DFT results

Formula; Symmetry; Case; Theory; Remark; Substitution energy [eV]
spinel magnesium orthogermanate; -; Si_O, on 1 of 32 sublattice sites; rVV10; doubtful: it includes the strain energy of another functional's geometry; 9.47
Rb3NiO2; P42/mnm; Rh substituting for Ni, 1 in 4; r2SCAN+rVV10; -; 0.57
BaCu3InS4; Ama2; Al substituting for In, 1 in 4; PET-MAD-S 1.6 (machine-learned potential); -; -1.36
magnesium orthosilicate (Mg2SiO4); Cmc2_1, orthorhombic; Ta_Mg (4-fold site), on 1 of 12 sublattice sites; r²SCAN; -; 5.05
Zn2CdMgO4; I-4, tetragonal; As_O, on 1 of 16 sublattice sites; SOGGA; doubtful: it includes the strain energy of another functional's geometry; 5.02
PtRh3; Pm-3m, cubic; Au_Rh, on 1 of 24 sublattice sites; HSE06; -; 0.66
HfSe3; P21/m; W substituting for Se (site 1 of 3), 1 in 24; rVV10; doubtful; 1.70
Al2Ga4PSb5; P3m1, trigonal; Mg_Ga (site 4 of 4), on 1 of 12 sublattice sites; PET-OMat-S (machine-learned potential); -; 0.22